With DFT (LDA), we obtain for a (010)-oriented orthorhombic TeO2 surface (Ima2, #46) (13.1 Å film) (remark: doubtful: it includes the strain energy of another functional's geometry) a γ_surf of 0.55 J m-2.
Calculations on an ultrathin sheet of rhombohedral Th2S2SeH2 (R-3m, #166) (1 layer) with rVV10 yield an energy of cleavage of 0.36 J m-2.
Calculations on a (010)-oriented monoclinic AlAu6Y surface (C2/m, #12) (4.3 Å film) with DFT-PBEsol yield a ⟨d_NN⟩ of 2.699 Å, a slab thickness between the outermost nuclei of 2.522 Å and a shortest nearest-neighbor distance of 2.577 Å.
With DFT-HSE06, we obtain for a (11-20)-oriented trigonal TaHfCN surface (P3m1, #156) (4.6 Å film) a theoretical E_g of 0.00 eV.
Calculations on a neutral Mg-on-In antisite in Mg3La3AuIn2 (P31m) (27-atom cell) with DFT-r2SCAN yield a N(E) within ~0.4 eV of E_F of 0.817 states/eV per atom.
Calculations on a neutral boron antisite on the aluminum site in hexagonal Al2Fe6B (P-62m, #189) (27-atom cell, from the pure elements) with DFT-r2SCAN yield a formation energy of 0.89 eV.
With r2SCAN+rVV10, we obtain for Fe3As (Pm-3m) (remark: doubtful) a lowest zone-center optical phonon frequency (negative if imaginary) of 183.0 cm⁻¹.
Calculations on a neutral vanadium antisite on the hafnium site in rhombohedral VTa4HfC4 (R-3m, #166) (40-atom cell) with DFT-r2SCAN yield a N(E) within ~0.4 eV of E_F of 0.366 states/eV per atom.
Calculations on rhombohedral Al2Ga3P4Sb (R3m, #160) with DFT-HSE06 yield a theoretical E_g of 0.65 eV.
Calculations on substitutional antimony on the selenium site (site 5 of 6) in a sheet of ordered PtS0.5Se1.5 (16.7% Sb) with DFT (LDA) (remark: doubtful) yield a WF of 5.89 eV.
Calculations on orthorhombic Nb4N3 (Fmmm, #69) with DFT-HSE06 yield a volume per atom of 11.7 A^3/atom.
With MACE-MPA-0 (machine-learned potential), we obtain for a (100)-oriented orthorhombic InZr5 surface (Cmmm, #65) (6.6 Å film) a γ_surf of 1.43 J m-2.
Calculations on a (101)-oriented tetragonal ZnSr4 surface (I4/m, #87) (11.2 Å film) with WC yield a WF of 1.07 eV.
Calculations on monoclinic TiHfNb4Ta4C10 (P2/m, #10) with DFT-PBEsol yield a formation enthalpy of -0.73 eV atom⁻¹.
With optPBE-vdW, we obtain for tetragonal Ru5Nb3B2 (P4/mbm, #127) a N(E) within ~0.4 eV of E_F of 0.332 states/eV per atom.
Calculations on a (11-20)-oriented trigonal Cu6NiCo surface (P3m1, #156) (5.0 Å film) with DFT-r2SCAN yield a γ_surf of 1.99 J m-2.